{"compound": "low-density a-InGaZnO4 (ρ = 5.24 g/cm³)", "system": "Zn atom (bonded to 4 O; 3.55 Å from the defect) at interstitial H (charge -1; as H on metal; nearest metals Ga at 1.6 Å, Zn at 1.8 Å, Ga at 3.0 Å, Zn at 3.2 Å and Ga at 3.3 Å)", "method": "r2SCAN", "remark": "such values missed their lab check; a learned potential made the glass; usually not the lowest form at this charge", "quadrupole coupling C_Q of ⁶⁷Zn [MHz]": -25.8, "field-gradient asymmetry η": 0.26}
{"compound": "Cl-transfer step from adsorbed SiCl3 to the Co(0001) surface, SiCl3* → SiCl2* + Cl*", "method": "r²SCAN+rVV10//rev-vdW-DF2", "remark": "the same calculation in rev-vdW-DF2 missed its lab check", "activation barrier from the adsorbed reactant [eV]": 0.03}
{"compound": "gaseous WOBr", "system": "name: bromooxotungsten", "method": "ωB97X-D3(BJ)", "harmonic wavenumber (mode 1 of 3 in ascending order) [cm-1]": 113, "harmonic wavenumber (mode 2 of 3 in ascending order) [cm-1]": 269, "harmonic wavenumber (mode 3 of 3 in ascending order) [cm-1]": 1055}
{"compound": "reaction Rh(acac)(cod)(g) + 11 NH3(g) → Rh(s) + 11 HCN(g) + 2 CO(g) + 41/2 H2(g)", "system": "acac: acetylacetonate, cod: 1,5-cyclooctadiene", "method": "rev-vdW-DF2", "remark": "this method missed its lab check, putting depositions too far uphill", "electronic reaction energy [eV]": 27.28, "reaction free energy with each gas at 1 bar (200 °C) [eV]": 8.31, "reaction free energy with each gas at 1 bar (300 °C) [eV]": 5.37, "reaction free energy with each gas at 1 bar (400 °C) [eV]": 2.38}